With PBEsol, we obtain for Mg at the Σ7 (21-30)[0001] symmetric tilt grain boundary in hcp Ru (one solute atom per 0.61 nm²) (remark: only its sign in r2SCAN was checked against measurements; the host has moments that may be an artifact) a Rice-Wang change in the work of separation per solute atom (negative if embrittling) (solute at its most stable site on either fracture surface) of -0.94 eV. Calculations on interstitial C at the coincidence interface of tetragonal WSi2(110) with Ta-terminated WC-type TaN(0001) (one solute atom per 0.71 nm², matched at 4:9 surface cells, rotated by 0.2°, TaN strained by 3.1% and 2.3%) with RPBE (remark: the same calculation in r2SCAN missed its lab check; an idealized interface, with no sites tried inside the TaN; the conductor would break within itself first) yield a Rice-Wang change in the work of separation per solute atom (negative if embrittling) (solute on the WSi2 fracture surface) of -0.13 eV. Calculations on O at the Σ3 (111)[1-10] symmetric tilt grain boundary in bcc Mo (one solute atom per 0.69 nm²) with RPBE (remark: only its sign in r2SCAN was checked against measurements) yield a Rice-Wang change in the work of separation per solute atom (negative if embrittling) (solute at its most stable site on either fracture surface) of -1.09 eV. Calculations on Co at the coincidence heterointerface of Rh(111) on Si-terminated 3C-SiC(111) (one solute atom per 0.75 nm², matched at 4:3 surface cells, rotated by 30°, SiC strained by 0.7% and 0.7%) with PBEsol (remark: the same calculation in r2SCAN missed its lab check; an idealized interface, with no sites tried inside the SiC; the conductor would break within itself first) yield a Rice-Wang change in the work of separation per solute atom (negative if embrittling) (solute on the Rh fracture surface) of -0.19 eV.